* rutile SnO2 (P42/mnm), Sb on Sn's site next to Zn on Sn's site, charge +1, spin 1, about C1 symmetry: r²SCAN on HSE06 geometries summed spin population Σρ(O) 2.03 electrons, summed spin population Σρ(Sb) 0.00 electrons, summed spin population Σρ(Sn) -0.04 electrons, summed spin population Σρ(Zn) 0.01 electrons
* amorphous In-Ga-Zn oxide (In:Ga:Zn = 2:3:1), Zn atom (bonded to 4 O; 3.23 Å from the defect) at an O vacancy with one H 2.6 Å away (charge -1; as H on metal; the missing O was bonded to 3 In; the metals nearest to the vacant site are In at 1.5 Å, In at 2.0 Å, In at 2.3 Å, Ga at 3.1 Å and Zn at 3.2 Å): DFT (r2SCAN) (remark: not checked against measurements; a learned potential made the glass; metals trap two of the electrons, and in HSE06 such forms are almost never as stable as charge +1; without the cell's charged background, about 0.2 eV higher per unit of positive charge; with the core hole its sign may differ) initial-state Zn 1s core-level binding energy shift relative to the Zn average in the defect-free film 0.24 eV, initial-state Zn 1s core-level shift (CLS) from the same atom's binding energy in the pristine structure 0.03 eV
* amorphous In-Ga-Zn-O (In:Ga:Zn = 1:2:1), O atom (bonded to 2 Ga and 1 Zn at 1.82 to 1.95 Å), non-defective cell, melt-quench realization 7: DFT (r2SCAN) (remark: such values missed their lab check; a learned potential made the glass) ¹⁷O quadrupolar coupling constant C_Q -4.90 MHz, asymmetry parameter η of the electric field gradient tensor 0.63
* reaction W((CH3)3CN)2(N(CH3)2)2(g) + CH3OH(g) → W(s) + HN(CH3)2(g) + CH3NCH2(g) + 2 CH3CN(g) + CO(g) + 4 CH4(g): optB88-vdW//rev-vdW-DF2 (remark: this method missed its lab check, putting depositions too far uphill) electronic energy of reaction 3.33 eV, Gibbs free energy of reaction at 200 °C and 1 bar partial pressure of each gas -2.30 eV, Gibbs free energy of reaction at 300 °C and 1 bar partial pressure of each gas -3.35 eV, Gibbs free energy of reaction at 400 °C and 1 bar partial pressure of each gas -4.38 eV
* AlH(CH3)2_ad → AlH(CH3)_ad + CH3_ad on I-precovered Al3Ti(110) (Al-term., 6.4 I_ad/nm²), periodic surface cell of 1.4 square nanometres: harmonic transition-state theory on optB88-vdW//rev-vdW-DF2 (remark: the same calculation in rev-vdW-DF2 missed its lab check on clean surfaces' barriers; the surface itself rearranges; the layer rearranges into a lower form than its reference; an adsorbed state may be short-lived; the layer has a lower arrangement that the search missed; counts from the reactant's rearranged layer) log10(kf/s⁻¹) at 200 °C 5.9, log10(kf/s⁻¹) at 300 °C 6.9, log10(kf/s⁻¹) at 400 °C 7.7
* the reaction AlF2* → AlF* + F* on Rh(100): harmonic transition-state theory on optB88-vdW//rev-vdW-DF2 (remark: the same calculation in rev-vdW-DF2 missed its lab check on barriers) log10(kf/s⁻¹) at 200 °C 3.3, log10(kf/s⁻¹) at 300 °C 4.9, log10(kf/s⁻¹) at 400 °C 6.0, common logarithm of the rate constant of the back reaction in s⁻¹ per site, at 300 °C and unit coverages 9.9
* wurtzite gallium(III) nitride, Mg_Ga-Ge_Ga associate, charge 0, atom: N with 1 Ge at 1.84 Å, 2 Ga at 1.95 to 1.96 Å and 1 Mg at 2.07 Å, 1.8 Å from the defect: DFT (r2SCAN) ground-state q_Bader(N) -1.71 e, defect-induced change in the Bader charge on nitrogen -0.10 e
* amorphous GaZnO_x (Ga/Zn = 1/2), O atom (bonded to 1 Ga and 2 Zn; 2.35 Å from the defect) at interstitial H (charge -1; as a hydroxyl; nearest metals Zn at 2.3 Å, Zn at 2.4 Å, Zn at 2.4 Å, Zn at 2.7 Å and Ga at 2.9 Å): LAK on r²SCAN geometries (remark: such values missed their lab check; a learned potential made the glass; it may ionize in a larger cell; metals trap two of the electrons, and in HSE06 such forms are almost never as stable as charge +1; includes a lasting rearrangement of the glass) ¹⁷O quadrupolar coupling constant C_Q 4.86 MHz
* zinc-blende SiGe, v_Si-Ga_Si associate, an ordered alloy, charge 0, spin 1/2, about C1 symmetry, nucleus: Si with 4 Ge at 2.38 to 2.40 Å, 2.4 Å from the atom with the most spin: PBEsol on HSE06 geometries site spin magnetisation (Voronoi-cell integration) 0.033 electrons
* free-standing (001) slab of antipolar orthorhombic (Pbca) Hf0.5Zr0.5O2 with 6 cation layers, 10.0 × 5.2 × 5.1 Å indexing cell, Hf,Zr alternating planes, bare, 1 Sr_Hf with 1 V_O per 53 Å² cell, surface-cation-layer dopants: r²SCAN on r²SCAN+rVV10 geometries (remark: the same calculation in r2SCAN+rVV10 missed its lab check; the doped film is only metastable with the dopants in the middle; includes a rearrangement of a face with the dopants in the middle) segregation energy relative to the film centre, negative if favourable -2.223 eV per Sr
* hydroxylated α-cristobalite SiO2(101) (single silanols, 4.9 OH/nm²), reaction O-GaEt2* + N2O → O-GaEt(OEt)* + N2 (oxidant's insertion; following O-H* + GaEt3 → O-GaEt2* + C2H6; the grafted Ga is bonded to one O and one OH of the surface), computational cell spanning 1.63 nm^2: HSE06-D3(BJ)//r²SCAN+rVV10 calculated energy gap of the unreacted thin slab including surface states 5.45 eV, vacuum-referenced highest occupied level of the unreacted slab -6.72 eV, energy of the slab's lowest unoccupied state relative to the vacuum level before reaction -1.28 eV, calculated thin-slab band gap including surface states at the transition state 2.61 eV, calculated thin-slab band gap including surface states after the reaction and removal of any gaseous product 6.16 eV, E_HOMO (slab, vs. vacuum, after reaction, any gas product removed) -7.30 eV
* monoclinic zirconium dioxide, Ti_Zr-Ga_Zr associate, charge 0, spin 1/2, about C1 symmetry, nucleus: Zr with 7 O at 2.05 to 2.23 Å, 2.15 Å from the atom with the most spin: r²SCAN on HSE06 geometries (remark: hardly checked against measurements for such a metal; a lower, rearranged state exists; the isotropic part lacks core polarization; in a test radical the isotropic part was over 25% off the all-electron value) anisotropic component (A∥ − A_iso)/2 of the ⁹¹Zr hyperfine tensor 0.24 MHz
* pristine Pt(111), O atom (bonded to 3 Pt of the surface) of adsorbed atomic O, surface coverage 0.94 nm⁻²: r²SCAN ΔSCF on r²SCAN+rVV10 geometries (remark: not checked against measurements) O 1s BE shift from O with 2 bonded H neighbors in H2O vapor (WF of the adsorbate-free surface added) -4.21 eV, initial-state O 1s binding energy shift (vs. O bound to 2 H in gaseous H2O, work function of the adsorbate-free surface added) 2.65 eV, final-state (FS) term of the O 1s CLS (ref. O bound to 2 H in H2O gas, adsorbate-free surface WF added) -6.86 eV
* Ni(CH2CHCH2)2(ads) → Ni(CH2CHCH2)(CH2CCH2)(ads) + H(ads) on Si-terminated NiSi2(111), CH2CHCH2-precovered at 5.2 nm⁻², periodic surface cell of 1.15 square nanometres: harmonic transition-state theory on rev-vdW-DF2 (remark: this method missed its lab check on clean surfaces' barriers; the surface itself rearranges; it may split as it lands; the layer has a lower arrangement that the search missed; the search may have missed a lower arrangement of the layer; may be too fast, as any rise to the separated fragments isn't counted) log10(kf/s⁻¹) at 200 °C -14.5, log10(kf/s⁻¹) at 300 °C -10.0, log10(kf/s⁻¹) at 400 °C -6.8
* theta-Al2O3 (C2/m), N on O's site next to a vacancy of Al, charge -2, spin 1, on the Al site with 4 O at a mean 1.77 Å and the O site with 3 Al at a mean 1.83 Å, about Cs symmetry: DD-PBE0 on HSE06 geometries summed spin population Σρ(Al) 0.02 electrons, summed spin population Σρ(N) 1.77 electrons, summed spin population Σρ(O) 0.20 electrons
* GaEt3 adsorbed on chlorinated rutile TiO2(110), with 2.6 terminal Cl and 2.6 bridging Cl per nm², coverage 0.87 per nm², intact: rev-vdW-DF2//r²SCAN+rVV10 (remark: not checked against measurements; depends on the slab's thickness; at best metastable, as a reacted form is lower in r2SCAN+rVV10) adsorption energy E_ads (negative = exothermic) -1.07 eV
* non-crystalline HfO2 layer over a non-crystalline Al2O3 underlayer, O atom (bonded to 1 H at 1.01 Å, 1 Al at 1.84 Å and 1 Hf at 2.09 Å; bonded to the added H; 0.4 Å into the amorphous HfO2 from the interface) at interstitial H (charge +1; 0.6 Å into the amorphous HfO2 from the interface) in a stack: r²SCAN ΔSCF on HSE06 geometries (remark: atoms' shifts narrowly missed their lab check; one small model of the interface; includes a wider rearrangement of the stack) O 1s core-level shift with respect to the mean binding energy in the interior of a-HfO2 without the defect 2.15 eV
* 4H-SiC (P63mc), Be on Si's site next to interstitial O, 4H polytype, charge -1, spin 1/2, on the quasi-cubic site of Si, about Cs symmetry, nucleus: O with 1 C at 1.36 Å, 1 Si at 1.67 Å and 1 Be at 1.78 Å, part of the defect, 1.36 Å from the atom with the most spin: hybrid DFT (HSE06) principal component of A(¹⁷O) with the smallest absolute value 2.01 MHz, principal component of A(¹⁷O) with the second-largest magnitude 3.86 MHz, principal component of A(¹⁷O) with the largest absolute value -46.8 MHz, core-polarization contribution to the ¹⁷O isotropic hyperfine coupling constant 11.7 MHz
* a Ge vacancy near the interface of SiO2 on Si0.5Ge0.5(001) strained to Si, 4.9 Å into the Si0.5Ge0.5 from interface 2, at a site bonded to 2 Ge + 2 Si: TASK (remark: one site in one model; one charge is only metastable; not converged with the cell's size; the same calculation in HSE06 missed its lab check) Fermi level position above the Si0.5Ge0.5 VBM where the stable charge state changes between +1 and 0 -0.38 eV
* reaction Ru(Me-amd)2(CO)2* → Ru(CH3NC(CH3)NCH2)(Me-amd)(CO)2* + H* on Ru(0001) precovered with 7.5 O per nm², 1.59 nm² cell, Me-amd: N,N'-dimethylacetamidinate: harmonic transition-state theory on r²SCAN+rVV10//rev-vdW-DF2 (remark: the same calculation in rev-vdW-DF2 missed its lab check on clean surfaces' barriers; may be too fast, as any rise to the separated fragments isn't counted) log10(kf/s⁻¹) at 200 °C 8.6, log10(kf/s⁻¹) at 300 °C 9.4, log10(kf/s⁻¹) at 400 °C 9.9, log₁₀ of the reaction probability per gas-surface collision at 300 °C, without blocking by the layer 0.0
* wurtzite AlN (P63mc), Ca on Al's site next to interstitial H, charge +1, spin 1/2, about C1 symmetry, nucleus: Ca with 5 N at 2.17 to 2.86 Å, part of the defect, 2.24 Å from the atom with the most spin: hybrid DFT (HSE06) (remark: the isotropic part lacks core polarization) A_iso(⁴³Ca) -23.8 MHz, anisotropic ⁴³Ca hyperfine constant b (A∥ = a + 2b) -6.85 MHz
* Mg3CdTe4 (P-43m), Ru_Cd center, ordered phase of the alloy: DD-RSH-CAM nearest-neighbour distance dNN of Ru (neighbour: Te), charge +1 2.73 Å, displacement of Ru from the lattice site in charge state +1 0.02 Å, nearest-neighbour distance dNN of Ru (neighbour: Te), charge 0 2.78 Å, displacement of Ru from the lattice site in charge state 0 0.01 Å, nearest-neighbour distance dNN of Ru (neighbour: Te), charge -1 2.78 Å, displacement of Ru from the lattice site in charge state -1 0.01 Å
* Si-site P complexed with H in the vicinity of the Si(001)–HfO2 interface, in the silicon, 0.4 Å away from interface 1 with HfO2, top (001) face: HISS (remark: one site in one model; includes a wider rearrangement of the stack; the passivant doesn't stay bonded at the defect; not checked against measurements) H binding energy at fixed charge state q = +1 (free-atom reference, positive = bound) 0.77 eV, H binding energy with respect to the isolated atom, Fermi energy at the valence-band edge of Si (positive if binding is favourable) 2.18 eV
* gaseous Co(EtCp)F⁺, triplet, cation of: (ethylcyclopentadienyl)fluorocobalt: B2GP-PLYP-D3(BJ)//ωB97X-D3(BJ) (remark: a ground state's spin is unsure) triplet-to-singlet electronic energy change 0.56 eV, electronic energy difference E(quintet) − E(triplet) 0.28 eV
* a-HfO2/a-In2O3 interface with a nearby oxygen vacancy, interface 1, depth 4.1 Å into a-HfO2, first shell of 4 Hf, Fermi energy at the a-In2O3 VBM, molecular O2 as reference: DFT (r2SCAN) (remark: one site in one model; not checked against measurements) ΔHf (q = 0) 6.43 eV
* TiN(001)/a-ZrO2/TiN(001) stack with 5.2 extra O atoms per nm², O vacancy (4.1 Å into the amorphous ZrO2 from the electrode's outer plane; nearest its centre are O at 1.4 Å, Zr at 1.7 Å and O at 1.9 Å) in a stack: PBEsol on r²SCAN geometries (remark: atoms' shifts narrowly missed their lab check; one small model of the interface; includes a wider rearrangement of the stack; atoms move off their sites; a lower structure may be missing) defect-induced chemical shift of the oxygen 1s binding energy (initial state, one atom, lower-valued of 2 environments at 2.6 Å from the defect centre) 0.03 eV, change in O 1s binding energy on introducing the defect (initial-state model, single atom, higher in value of 2 kinds of site 2.6 Å from the defect centre) 0.13 eV, defect-induced initial-state O 1s core-level shift for one atom 3.0 Å from the defect center -0.21 eV, defect-induced chemical shift of the oxygen 1s binding energy (initial state, one atom, lower-valued of 2 environments at 3.1 Å from the defect centre) -0.02 eV, change in O 1s binding energy on introducing the defect (initial-state model, single atom, higher in value of 2 kinds of site 3.1 Å from the defect centre) 0.09 eV, defect-induced initial-state O 1s core-level shift for one atom 3.2 Å from the defect center -0.04 eV
* gaseous In(OH), name: hydroxoindium: binary-encounter-Bethe (BEB) theory on G0W0 levels//ωB97X-D3(BJ) (remark: not checked against measurements) total ionization cross section at an incident electron energy of 70 eV 6.72 Å², total ionization cross section at an incident electron energy of 100 eV 6.71 Å², total ionization cross section at an incident electron energy of 200 eV 5.68 Å², total ionization cross section at an incident electron energy of 500 eV 3.58 Å², total ionization cross section at an incident electron energy of 1000 eV 2.25 Å²
* amorphous GaZnO_x (Ga/Zn = 5/1), O atom (bonded to 2 Ga and 1 Zn; 3.64 Å from the defect) at interstitial H (charge -1; as a hydroxyl; nearest metals Ga at 2.4 Å, Ga at 2.5 Å, Ga at 2.6 Å, Ga at 2.6 Å and Ga at 2.9 Å): DFT (r2SCAN) (remark: not checked against measurements; a learned potential made the glass; metals trap two of the electrons; includes a lasting rearrangement of the glass; without the cell's charged background, about 0.2 eV higher per unit of positive charge; with the core hole its sign may differ) initial-state O 1s core-level binding energy shift relative to the O average in the defect-free film -0.34 eV, initial-state O 1s core-level shift (CLS) from the same atom's binding energy in the pristine structure -0.22 eV
* amorphous Ga-Zn oxide (Ga:Zn = 2:1), O atom (bonded to 2 Ga and 2 Zn; 3.09 Å from the defect) at interstitial H (charge +1; as a hydroxyl; nearest metals Ga at 2.4 Å, Zn at 2.5 Å, Ga at 2.5 Å, Ga at 2.6 Å and Zn at 3.3 Å): HSE06 on r²SCAN geometries (remark: such values missed their lab check; a learned potential made the glass; the sign means little, as η is near 1) ¹⁷O quadrupolar coupling constant C_Q 3.34 MHz
* amorphous organosilicate dielectric (SiCOH) containing one -CH3 group per silicon atom (simulated as Si22C22O33H66), reaction Si-O + H2S → Si-SH + H-O of one molecule with one Si-O bond, for one 1.63 Å Si–O bond selected for low transition-state energy, attacked Si coordinated by 3 O and 1 C, leaving O by 2 Si, Si–O–Si angle 132°: r²SCAN+rVV10 (remark: this method missed its lab check on reaction energies; the glass is a bond-switching model) reaction energy relative to the gas-phase molecule and the pristine glass (negative = exothermic) 0.62 eV
* Si vacancy with added 4 H near the interface of SiO2 on 4H-SiC(11-20), interface 1, depth 2.3 Å on the 4H-SiC side: HISS (remark: one site in one model; not checked against measurements) binding energy (positive if bound) relative to 4 free H atoms (Fermi level at the CBM of 4H-SiC) 13.81 eV
* antipolar orthorhombic (Pbca) ZrO2 doped with 6.25 cat.% Er, charge-compensated by oxygen vacancies on 1.56% of the O sites, polar-phase (111) in-plane lattice, ε∥ = 0%, this phase in its lowest-energy epitaxial orientation, single quasirandom Zr30Er2O63 supercell: DFT-LDA (remark: not checked against measurements) shortest cell edge in the pseudocubic setting 5.007 Å, length of the middle pseudocubic axis 5.061 Å, length of the longest pseudocubic cell edge 5.216 Å